Simulation summary

Compound  Case  Theory  Bader charge of the C atom (in the top atomic layer) [e]  Bader charge of the C atom (in the second atomic layer) [e]  Bader charge of the C atom (in the third atomic layer) [e]  Bader charge of the C atom (in the fourth atomic layer) [e]  Bader charge of the C atom (in the sixth atomic layer) [e]
clean (110) surface of GaAs strained in-plane by +3.0%  neutral C atom on As's site, surface cell area 1.44 nm²  r2SCAN+rVV10  -1.19  -1.42  -1.40  -1.40  -1.40